At the rVV10 level, Ga2In2S3Se (#8) (+1% biaxial strain in the (100) plane) shows an energy difference ΔE with respect to the unstrained lattice of 1.419 meV per atom and a mean in-plane stress (negative in compression) of 0.867 GPa.